{"formula": "CaCd₂Cs₂S₄", "sg": "No. 12", "xc": "LDA", "calculated minimum direct band gap [eV]": 1.743}